First-principles data

Calculations on P-for-Si substitution at the (112)[11̄0] symmetric tilt grain boundary in WSi₂ with the C11b structure (one solute atom per 0.82 nm²) with r²SCAN (remark: not checked against measurements; the solute relaxes over 1 Å off that site) yield a min E_seg vs. substitutional solute in bulk WSi₂ (E_seg < 0: segregation favored) of -0.91 eV.